DFT results

formula & space group & case & functional & average DOS within approximately ±0.4 eV of the Fermi level [states/eV per atom] \\
\hline
tetragonal NiRuZrSi$_2$ & I-4m2 & neutral Si vacancy, 25-site supercell & r2SCAN meta-GGA & 0.541 \\